r²SCAN+rVV10 gives CsSnCl3 (R3m) a formation energy of -1.70 eV per atom. DFT (r2SCAN) predicts that Ti5Sn3H8 (P4/mmm) has a total magnetic moment per atom of 0.00 μB per atom. DFT (r2SCAN) gives TiPd2Al7 (I4/mmm) a D_calc of 4.53 g cm⁻³, an energy above the lowest-energy combination of other phases of 14 meV/atom, a cohesive energy per atom of 4.37 eV per atom and an electronic DOS g(EF) of 0.32 per eV per atom. r²SCAN+rVV10 predicts that Li2GeMoO6 (R3) has a formation energy of -2.11 eV per atom. r²SCAN+rVV10, against HSE06's band edges predicts that H in an interstitial position (H_{i}) in RbI3 (Pnma) has a position of the defect's donor level below E_CBM of 1.46 eV, an acceptor level of interstitial hydrogen above the valence-band maximum of 1.48 eV and a distance of the deepest charge transition level from the closer band edge of 1.12 eV. DFT (r2SCAN) predicts that Mg2Zr (I4/mmm) (remark: the magnetic order is undecided) has a site magnetic moment (max.) of 0.56 μB, a magnetization of 0.00 T, a magnitude of the spin polarisation P at the Fermi energy of 0.0 % and an energy of the lowest non-ferromagnetic order relative to the ferromagnetic state of -2 meV per magnetic atom. RPBE predicts that the (111) surface of PrRh2B2 (Fddd) has a dissociation barrier of adsorbed N2 (RPBE) of 0.93 eV, a RPBE energy barrier for dissociative chemisorption of N2(g) of 0.86 eV, a RPBE dissociative adsorption energy of N2 (adjacent fragments) of -1.32 eV, a RPBE energy of the N2 dissociation transition state relative to the gas-phase molecule and clean surface of 0.84 eV and a RPBE molecular adsorption energy of N2 of -0.09 eV. DFT (r2SCAN) predicts that SrLaH5 (Cc) has a cell volume per atom of 13.1 Å^3/atom. VASP (PBEsol with hybrid band edges) predicts that C-doped GaP (10^17.2 cm⁻³) grown at 800 °C with an anion share of 0.35 has a decimal logarithm of the hole number density per cubic centimetre of 17.17, a log₁₀ of the concentration of compensating charges in cm⁻³ of 13.95, a log₁₀ of the solute saturation concentration in cm⁻³ of 14.37 and a supersaturation expressed as a chemical potential difference of 0.949 eV. r²SCAN+rVV10, against HSE06's band edges predicts that a P substitutional on S (P_{S}) in LuInS3 (Cmc2_1) has a position of the defect's donor level below E_CBM of 2.21 eV, an energy of the defect's acceptor level (E_VBM = 0) of 1.19 eV and a distance of the deepest charge transition level from the closer band edge of 1.19 eV. r²SCAN+rVV10 predicts that Ni3AgGe (P-3) (remark: the magnetic order is undecided) has a site magnetic moment (max.) of 0.07 μB, a magnetization of 0.02 T, a magnitude of the spin polarisation P at the Fermi energy of 33 % and an energy of the lowest non-ferromagnetic order relative to the ferromagnetic state of 0.0 meV per magnetic atom. r²SCAN+D4 predicts that Mo3O2S7 (Amm2) has a formation energy of -0.98 eV per atom.